crystal	space group	system	method	remark	result
gaseous Si(OMe)2(OiPr)	-	name: isopropoxodimethoxosilicon	binary-encounter-Bethe (BEB) theory on G0W0 levels//ωB97X-D3(BJ)	not checked against measurements	E(σ_max) for electron-impact ionization 78 eV
H-covered (000-1) surface of GaN	-	reaction Zn(C2H5)2(g) + H* → ZnC2H5* + C2H6(g) (exchange with a surface group; the molecule's C atom bonds to the surface group's H atom, and the rest of the molecule stays on the surface) at a surface N atom, H on three top atoms in four, 1.05 nm² cell	r2SCAN+rVV10	-	ZPE(TS) − ZPE(adsorbed state) -0.11 eV; zero-point vibrational energy (ZPVE) correction to the TS energy, relative to the separated reactants -0.10 eV; ΔZPE_ads before reaction 0.01 eV; difference in zero-point energy between the separated products and the separated reactants (products minus reactants) -0.01 eV
HfN (hafnium mononitride)	Fm-3m	bismuth diffusion by exchange with a vacancy, on Hf's site, paired with a vacancy of Hf	optB86b-vdW on r2SCAN geometries	the same calculation in r2SCAN missed its lab check	extrinsic diffusion activation energy (fixed vacancy concentration) 4.32 eV
amorphous Ga-Zn oxide (Ga:Zn = 5:1)	-	O atom (bonded to 3 Ga; 2.76 Å from the defect) at an O vacancy with one H 2.8 Å away (charge -1; as H on metal; the missing O was bonded to 3 Ga; the metals nearest to the vacant site are Ga at 1.5 Å, Ga at 1.6 Å, Ga at 2.3 Å, Ga at 2.9 Å and Ga at 3.1 Å)	HSE06 on r2SCAN geometries	such values missed their lab check; a learned potential made the glass; metals trap two of the electrons	C_Q(¹⁷O) 6.29 MHz
InP (indium(III) phosphide)	F-43m	ordered alloy with Mg substituting for 1 of 8 In atoms, neutral In7MgP8 cell of symmetry F-43m, in shear on (111) along [11-2], other stresses relaxed	r²SCAN	-	relative volume change at 1.4% shear strain 0.0 %; relative volume change at 3.5% shear strain 0.0 %; relative volume change at 7% shear strain -0.2 %; relative volume change at 10.5% shear strain -0.4 %; relative volume change at 14% shear strain -0.7 %; relative volume change at 17.5% shear strain -1.1 %
held-flat layered hexagonal AlN with 6.25% O substituting on the anion sublattice and 2.08% charge-compensating vacancies on the cation sublattice	-	clamped to the wurtzite phase's (0001) plane at +1% biaxial strain, Al47N45O3 cell	HSE06 on r2SCAN+rVV10 geometries	not checked against measurements	energy difference from the wurtzite film, E − E_film(wurtzite) 329.1 meV per formula unit
near-interface O vacancy in Si4O5N2/Si(001)	-	0.3 Å into the amorphous Si4O5N2 from interface 1, total charge 0, reaction: Si-Si + H2S → Si-SH + H-Si	r²SCAN	one path at one site in one model; not checked against measurements	energy of the initial state with respect to the neutral site plus free H2S -0.06 eV; relative energy of the transition state (zero: separated neutral site and H2S gas molecule) 2.10 eV; FS energy referenced to the separated reactants, neutral site and gas-phase H2S -0.12 eV
α-cristobalite SiO2(101) with 4.9 single silanols per nm²	-	reaction O-GaEt2* + OH → O-GaEt(OH)* + Et (ligand's substitution by a radical; following O-H* + GaEt3 → O-GaEt2* + C2H6; the grafted Ga is bonded to one O and one OH of the surface), 1.63 nm² cell	ωB97M-V//r2SCAN+rVV10 with a CCSD(T) cluster correction	not checked against measurements; an electron probably moves on adsorption; the surface has already gained unpaired spins	ΔE_ads before reaction (negative if bound) -1.98 eV